* monoclinic Be2CdZnTeSe3 [Cm, No. 8]: revPBE+D3 hole eff. mass (directional harmonic avg.) 0.313 m0, energy of mixing ΔE_mix (reference states: Be2CdZnTe4 and Be2CdZnSe4, both in space group Cm) -0.783 meV/atom
* Be6ZnCdO8 [Imm2]: GGA-PBEsol hole eff. mass (directional harmonic avg.) 1.312 m0, energy of mixing ΔE_mix (reference states: Be3ZnO4 and Be3CdO4, both in space group Amm2) 15.20 meV/atom
* rock-salt burnt lime(110) [Fm-3m, No. 225], thickness t = 5.1 Å: HSE06@PBE computed lowest direct bandgap 2.840 eV [measured: bulk CaO (NaCl structure, Fm-3m): smallest direct gap = 6.88 eV (2 K, at X)]
* Mg2Sn3O8 [P63mc]: r2SCAN+D3(BJ) computed largest energy gap near the Fermi level 2.807 eV, computed energy gap between occupied and unoccupied states 2.807 eV
* Heusler VMn2Al(110), thickness t = 6.1 Å: GGA-PBEsol (remark: doubtful) total magnetic moment per atom 0.79 Bohr magnetons per atom
* tetragonal Pb4SSe3(110) [P4/mmm, No. 123], thickness t = 15.1 Å: GGA-PBE ionization potential 4.35 eV
* orthorhombic Ca2Sn (dicalcium stannide) [Pnma, No. 62], (001)-oriented surface, thickness t = 9.6 Å: r²SCAN (remark: doubtful: it includes the strain energy of another functional's geometry) surface energy per unit area 1.07 J/m^2
* monoclinic NiFe [C2/m, No. 12]: vdW-DF-C09 electronic DOS in a window of about ±0.2 eV centered on the Fermi energy 0.863 states/eV per atom, Fermi velocity averaged over the Fermi surface 3.014 10⁵ m/s, spin polarization near EF -54.29 %, largest on-site spin moment 2.492 μ_B [measured: Fe0.5Ni0.5 (alloy, Fm-3m): ordered moment = 2.6 μB (for Fe, neutron diffraction and magnetometry)]
* L12 Ni3Fe(111) [Pm-3m, No. 221], thickness t = 4.0 Å: WC (remark: doubtful) spin polarization near EF -73.99 %
* Li3AgCl3Br [I4mm], (100) surface, 12.9 Å film: GGA-PBEsol electron affinity χ 3.12 eV
* rhombohedral Ge3Si3N8 [R3, No. 146], neutral vacant Si site (VSi), 28 atoms per supercell, pure elements as reference: GGA-PBEsol formation enthalpy 10.38 eV
* tetragonal La2NiS4 [I4/mmm, No. 139]: GGA-PBE a 4.697 Å, c-axis lattice parameter 14.72 Å, calculated density 4.751 g cm⁻³, average nearest-neighbor distance 2.626 Å, shortest nearest-neighbor distance 2.349 Å